| compound | symmetry | case | method | remark | mean atomic volume [Å³/atom] |
|---|---|---|---|---|---|
| W5Ru3 | P4/mmm | - | r2SCAN | - | 15 |
| Mg6AgSn | P4/mmm | - | rMS-RPBEl | - | 22 |
| BaCa2Sb2 (barium calcium antimonide) | #164 | - | WC | - | 38 |
| K4ZnBiSb (potassium zinc bismuth antimonide) | #160 | - | SCAN+rVV10 | - | 43 |
| Y6Ge3Se2S | #12 | - | LDA | - | 23 |
| ScPd4ZnGa2 | P4/mmm | - | MACE-MPA-0 (machine-learned potential) | doubtful: it relaxed to a cell whose proportions differ from the given one's by over 8% | 16 |
| VPd | Pmma | - | rMS-RPBEl | - | 14 |
| Ni4Mn3Cu intermetallic | #42 | - | PBEsol | doubtful | 11 |
| ordered TiTa0.5Nb0.5Cu4 | #12 | (010)-plane biaxial strain: -2% | PET-OMAD-S (machine-learned potential) | - | 13 |
| Na3HF2 | Immm | - | LDA | - | 12 |
| GaAl2P2Sb | #119 | P = 2 GPa | r2SCAN | - | 23 |
| Y2N (yttrium nitride) | #164 | - | r2SCAN | - | 21 |